Computed values

An In atom (bonded to 6 O; 3.23 Å from the defect) at an O vacancy holding two H (charge 0; as two H on metals; the missing O was bonded to 1 In and 3 Zn; nearest metals In at 2.0 Å, Zn at 2.1 Å, Zn at 2.1 Å, Zn at 2.3 Å and In at 3.3 Å) in amorphous indium zinc oxide with an atomic In:Zn ratio of 1:3 was studied in r2SCAN (remark: not checked against measurements; a learned potential made the glass; with the core hole its sign may differ), where its initial-state In 1s core-level binding energy shift relative to the In average in the defect-free film equals -0.64 eV and its In 1s binding energy shift in the initial-state approximation, relative to the same atom without the defect equals 0.06 eV.